Simulation summary

Crystal  Symmetry  Functional  Density of states within about 0.4 eV of the Fermi level [states/eV per atom]
Co₃YB₂  P6/mmm  LDA  0.621